Computed values

Q: What does PET-MAD (a learned potential) give for oxygen on a monolayer of Al on Pt on Ru(0001) at -0.5% strain?
A: The adsorption energy of oxygen at a coverage of 1/4 ML is -5.29 eV, the energy of adsorption of additional oxygen from 1/4 up to 1/2 monolayer coverage is -5.83 eV, the E_ads(O) from 1/2 to 1 ML is -6.20 eV and the surface-normal vibrational wavenumber of O at 1/4 ML is 478 cm^-1.

Q: What does the mean of r²SCAN and BEEF-vdW give for oxygen on Zr(0001)?
A: The adsorption energy of oxygen at a coverage of 1/4 ML is -6.03 eV, the energy of adsorption of additional oxygen from 1/4 up to 1/2 monolayer coverage is -5.86 eV, the E_ads(O) from 1/2 to 1 ML is -5.22 eV, the Δφ(θ = 1/4 ML) is -0.17 eV, the surface-normal vibrational wavenumber of O at 1/4 ML is 422 cm^-1 and the ΔE for exchanging the top two layers in the presence of oxygen is 0.00 eV/atom.